HCOOH(ads) → HCOO(ads) + H(ads) on Mo(110) at a CO precoverage of 7.1 nm⁻², periodic surface cell of 1.12 square nanometres by rev-vdW-DF2 (remark: this method missed its lab check on clean surfaces' barriers; the layer rearranges into a higher form than its reference, and a lower one may exist; any barrier to entering the layer is left out) => ETS − E(gas-phase reactant) -0.79 eV